{"formula": "tetragonal Ni4Au3", "sg": "I4/mmm, no. 139", "case": "spin-paired calculation", "xc": "DFT-LDA", "DOS near E_F (about ±0.4 eV) [states/eV per atom]": 1.615}
{"formula": "HfSc5Ru8In2", "sg": "P2/m", "xc": "N12", "remark": "doubtful: the cell isn't fully relaxed", "DOS near E_F (about ±0.4 eV) [states/eV per atom]": 0.842}
{"formula": "triclinic Ni2Pd2Au3In2", "sg": "P-1, no. 2", "case": "P-1 configuration, 57% heteroatomic pairs", "xc": "r2SCAN meta-GGA", "DOS near E_F (about ±0.4 eV) [states/eV per atom]": 0.490, "energy per atom referenced to the Cm atomic arrangement [meV atom⁻¹]": -5.018}
{"formula": "cubic PtSbS", "sg": "P213, no. 198", "case": "under an applied pressure of 4 GPa", "xc": "MS-PBEl", "DOS near E_F (about ±0.4 eV) [states/eV per atom]": 0.404}
{"formula": "trigonal Al3VC2P2", "sg": "P-3m1, no. 164", "xc": "HSEsol", "DOS near E_F (about ±0.4 eV) [states/eV per atom]": 0.264}
{"formula": "La3Cu4Ga4", "sg": "I-43m", "xc": "WC", "DOS near E_F (about ±0.4 eV) [states/eV per atom]": 0.504}
{"formula": "monoclinic Mn2FePtNi8", "sg": "Cm, no. 8", "case": "biaxially strained by +1.6% in the (100) plane", "xc": "BEEF-vdW", "DOS near E_F (about ±0.4 eV) [states/eV per atom]": 0.828, "spin polarisation of the electronic states near the Fermi level [%]": -20.16, "max. atomic spin moment m_s [Bohr magnetons]": 3.386}
{"formula": "MnFe14Co", "sg": "Cmmm", "case": "-1% uniaxial strain along [100]", "xc": "DFT (PBEsol)", "DOS near E_F (about ±0.4 eV) [states/eV per atom]": 0.990, "spin polarisation of the electronic states near the Fermi level [%]": 31.08, "max. atomic spin moment m_s [Bohr magnetons]": 2.286, "strain energy [meV atom⁻¹]": 0.766, "longitudinal stress in uniaxial tension (+) or compression (−) [GPa]": -2.127}
{"formula": "tetragonal BaTa7O9", "sg": "P4/mmm, no. 123", "xc": "DFT (PBEsol)", "DOS near E_F (about ±0.4 eV) [states/eV per atom]": 0.219}
{"formula": "IrSbTe", "sg": "P21/c", "xc": "DFT-LDA", "DOS near E_F (about ±0.4 eV) [states/eV per atom]": 0.096}
{"formula": "orthorhombic NiVO4", "sg": "Imma, no. 74", "case": "biaxially strained by -2.4% in the (001) plane", "xc": "GAM", "DOS near E_F (about ±0.4 eV) [states/eV per atom]": 0.408, "spin polarisation of the electronic states near the Fermi level [%]": -22.90, "max. atomic spin moment m_s [Bohr magnetons]": 0.711}
{"formula": "monoclinic Sc2IrNi2Pt", "sg": "C2/c, no. 15", "case": "under +2.25% shear between [001] and [010]", "xc": "DFT (PBEsol)", "DOS near E_F (about ±0.4 eV) [states/eV per atom]": 0.861, "strain energy [meV atom⁻¹]": 1.897, "shearing stress [GPa]": 1.810}
{"formula": "orthorhombic Fe3Co3PdNi5", "sg": "Pmm2, no. 25", "case": "under an applied pressure of 16 GPa", "xc": "r2SCAN meta-GGA", "DOS near E_F (about ±0.4 eV) [states/eV per atom]": 0.565, "spin polarisation of the electronic states near the Fermi level [%]": -54.62, "max. atomic spin moment m_s [Bohr magnetons]": 3.027}
{"formula": "monoclinic TiPt3S3Te4Se", "sg": "Cm, no. 8", "case": "biaxially strained by +1.6% in the (100) plane", "xc": "DFT-LDA", "DOS near E_F (about ±0.4 eV) [states/eV per atom]": 0.329}
{"formula": "tetragonal Ta3Pb", "sg": "I-42m, no. 121", "case": "biaxially strained by -4.5% in the (110) plane", "xc": "r2SCAN+rVV10", "DOS near E_F (about ±0.4 eV) [states/eV per atom]": 0.648}
{"formula": "rhombohedral In4Ga3P5Sb2", "sg": "R3m, no. 160", "xc": "optPBE-vdW", "DOS near E_F (about ±0.4 eV) [states/eV per atom]": 0.408}
{"formula": "orthorhombic TaCo", "sg": "Pmma, no. 51", "xc": "DFT (PBEsol)", "DOS near E_F (about ±0.4 eV) [states/eV per atom]": 1.044}
{"formula": "rhombohedral Nb8CuNi3In12", "sg": "R-3m, no. 166", "xc": "r2SCAN meta-GGA", "DOS near E_F (about ±0.4 eV) [states/eV per atom]": 0.498}
{"formula": "LuMn2Al5", "sg": "I4/mmm", "xc": "MS-B86bl", "DOS near E_F (about ±0.4 eV) [states/eV per atom]": 0.409, "max. atomic spin moment m_s [Bohr magnetons]": 2.813}
{"formula": "Cr2Pd3Pt3", "sg": "Fmmm", "case": "spins alternating (100) planes", "xc": "r2SCAN meta-GGA", "DOS near E_F (about ±0.4 eV) [states/eV per atom]": 1.171, "max. atomic spin moment m_s [Bohr magnetons]": 3.288}
{"formula": "TaNb2Ru8Co", "sg": "Cm", "case": "-1.5% biaxial strain in the (001) plane", "xc": "SCAN", "DOS near E_F (about ±0.4 eV) [states/eV per atom]": 1.052}
{"formula": "Nb2WSi3C6", "sg": "P3m1", "case": "+1% uniaxial strain along [1-100]", "xc": "DFT (PBEsol)", "DOS near E_F (about ±0.4 eV) [states/eV per atom]": 0.284, "strain energy [meV atom⁻¹]": 1.018, "longitudinal stress in uniaxial tension (+) or compression (−) [GPa]": 2.833}
{"formula": "trigonal ZrTi4Se10", "sg": "P-3m1, no. 164", "case": "under an applied pressure of 4 GPa", "xc": "OFR2", "DOS near E_F (about ±0.4 eV) [states/eV per atom]": 0.328}
{"formula": "cubic silicon ditelluride", "sg": "Pa-3, no. 205", "xc": "HSE06 hybrid DFT", "DOS near E_F (about ±0.4 eV) [states/eV per atom]": 0.469}